DFT results

Calculations on Pr₂AlO₃N (I4mm) with a learned potential, on slabs that it relaxed and DFT didn't yield an area-weighted surface energy of the Wulff shape (MLIP-relaxed slabs, no DFT relaxation) of 1.76 J m-2, a fractional contribution of the dominant facet family to the Wulff surface area, using MLFF-relaxed rather than DFT-relaxed slabs of 26 %, a flatness of the equilibrium crystal shape from slabs relaxed with a machine-learning potential rather than DFT of 1, a Wulff shape elongation (MLIP-relaxed slabs, no DFT relaxation) of 1.11 and a Wulff particle sphericity Ψ (surface slabs relaxed by a machine-learning force field, not DFT) of 0.97.

Calculations on Bi₂O₃ (Pnma) with a learned potential, on slabs that it relaxed and DFT didn't yield an area-weighted surface energy of the Wulff shape (MLIP-relaxed slabs, no DFT relaxation) of 0.43 J m-2, a fractional contribution of the dominant facet family to the Wulff surface area, using MLFF-relaxed rather than DFT-relaxed slabs of 35 %, a flatness of the equilibrium crystal shape from slabs relaxed with a machine-learning potential rather than DFT of 1.29, a Wulff shape elongation (MLIP-relaxed slabs, no DFT relaxation) of 1.04 and a Wulff particle sphericity Ψ (surface slabs relaxed by a machine-learning force field, not DFT) of 0.92.

Calculations on SnTe (Pnma) with a learned potential, on slabs that it relaxed and DFT didn't yield an area-weighted surface energy of the Wulff shape (MLIP-relaxed slabs, no DFT relaxation) of 0.36 J m-2, a fractional contribution of the dominant facet family to the Wulff surface area, using MLFF-relaxed rather than DFT-relaxed slabs of 33 %, a flatness of the equilibrium crystal shape from slabs relaxed with a machine-learning potential rather than DFT of 1.11, a Wulff shape elongation (MLIP-relaxed slabs, no DFT relaxation) of 1.2 and a Wulff particle sphericity Ψ (surface slabs relaxed by a machine-learning force field, not DFT) of 0.91.

Calculations on Rb4BeNb2Te8 (P-1) with a learned potential, on slabs that it relaxed and DFT didn't yield an area-weighted surface energy of the Wulff shape (MLIP-relaxed slabs, no DFT relaxation) of 0.18 J m-2, a fractional contribution of the dominant facet family to the Wulff surface area, using MLFF-relaxed rather than DFT-relaxed slabs of 29 %, a flatness of the equilibrium crystal shape from slabs relaxed with a machine-learning potential rather than DFT of 1.12, a Wulff shape elongation (MLIP-relaxed slabs, no DFT relaxation) of 1.32 and a Wulff particle sphericity Ψ (surface slabs relaxed by a machine-learning force field, not DFT) of 0.87.